{"formula": "orthorhombic NiTa₂O₆", "sg": "Pbcn, orthorhombic", "xc": "r2SCAN", "remark": "without LO-TO splitting", "top optical phonon [cm-1]": 873}
{"formula": "cubic HfTaC₂", "sg": "Fd3̄m, cubic", "xc": "r2SCAN", "bulk modulus [GPa]": 294}
{"formula": "orthorhombic CaC₇", "sg": "Cmmm, orthorhombic", "xc": "PBEsol", "bulk modulus [GPa]": 158}
{"formula": "monoclinic Li₄Ni₃Ti₂O₉ (1 3 1̄)", "sg": "C2/m, monoclinic", "xc": "r2SCAN", "surface energy [J/m2]": 1.11}
{"formula": "orthorhombic DyCuO₃", "sg": "Pnma, orthorhombic", "xc": "r2SCAN+U+rVV10", "remark": "4f levels left out", "computed least direct gap [eV]": 1.22, "computed band gap with spin-orbit coupling [eV]": 1.04}
{"formula": "monoclinic CrTaO₄", "sg": "P2/m, monoclinic", "xc": "r2SCAN+U", "density [g/cm³]": 6.94, "energy above competing phases [meV/atom]": 103}
{"formula": "TlF", "sg": "P-3m1", "xc": "HSE06", "computed least direct gap [eV]": 4.17}
{"formula": "hexagonal Ba₆PtGeBi", "sg": "P6̄, hexagonal", "xc": "r2SCAN", "largest atomic moment [μB]": 0.06, "magnetisation [T]": 0.00, "size of the spin polarisation at Fermi level [%]": 0.00, "lead of parallel spins over the best other order [meV per magnetic atom]": -6.8}
{"formula": "CuIrTe2", "sg": "P-3m1", "xc": "phonons alone in PBEsol, at 300 K", "mean free path of electrons at 300 K [nm]": 11.3}
{"formula": "orthorhombic BiInO₃", "sg": "Pnma, orthorhombic", "xc": "r2SCANh", "energy of formation [eV/atom]": -1.50}
{"formula": "tetragonal LiHf₃N₄", "sg": "I4/mmm, tetragonal", "xc": "r2SCAN", "contrast of the reflectance between polarisations at 633 nm [points]": 11, "mean ε2 of the transitions between bands from 800 to 2500 nm": 4.5, "mean absorption of a small sphere in water from 700 to 1350 nm [μm² per μm³]": 29.8, "mean absorption of a small sphere in water from 400 to 700 nm [μm² per μm³]": 8.8}
{"formula": "Sn2Ge", "sg": "Pnna", "xc": "r2SCAN", "density [g/cm³]": 5.28, "energy above competing phases [meV/atom]": 59, "cohesive energy [eV/atom]": 3.41}
{"formula": "rhombohedral NF₃ (022̄1)", "sg": "R3c, rhombohedral", "xc": "r2SCAN+rVV10", "surface energy [J/m2]": 0.07}
{"formula": "orthorhombic K₃TlZn₂Si₂Te₈ (0 1 0)", "sg": "P222, orthorhombic", "xc": "r2SCAN", "surface energy [J/m2]": 0.21}
{"formula": "orthorhombic PbCuScS₃", "sg": "Cmcm, orthorhombic", "case": "temperature: 900, bands: hse06, carriers: electrons, doping: 19", "xc": "r2SCAN's bands fitted to HSE06's (with spin-orbit coupling)", "band gap of the bands used, in HSE06 with spin-orbit coupling [eV]": 1.75}
{"formula": "rhombohedral ordered Mg₀.₈Hg₀.₂S", "sg": "R3m, rhombohedral", "xc": "HSE06", "lattice thermal conductivity along a at 300 K by the Boltzmann equation in HSE06 [W/(m K)]": 11.04, "lattice thermal conductivity along b at 300 K by the Boltzmann equation in HSE06 [W/(m K)]": 11.04, "lattice thermal conductivity along c at 300 K by the Boltzmann equation in HSE06 [W/(m K)]": 1.63, "free path beyond which half of the heat is carried at 300 K by the Boltzmann equation in HSE06 [nm]": 25.5, "mean lattice thermal conductivity with one isotope of each element at 300 K by the Boltzmann equation in HSE06 [W/(m K)]": 8.23, "share of the heat-carrying phonons' scattering that is by four-phonon collisions at 300 K by the Boltzmann equation in HSE06 [%]": 17.0}